DFT results

[r2SCAN] beta-Si3N4, hydrogen interstitial (H_i), charge -1, atom: N with 3 Si at 1.68 to 1.74 Å, 2.1 Å from the defect: net Bader charge on N in the ground state = -2.31 e, defect-induced change in the Bader charge on nitrogen = 0.00 e
[r2SCAN on r2SCAN+rVV10 geometries] bare Ru(0001) surface, N atom (bonded to 2 C and Hf) of intact adsorbed Hf(NMe2)4, coverage 0.99 per nm² (remark: the hole is probably overscreened in this small cell; a charge-transfer final state, so the main line may lie higher): Bader charge of N with the core hole (hole charge included) = -1.19 e, gain in QTAIM electron population of the adsorbate due to the core hole (exaggerates the charge transfer) = 0.72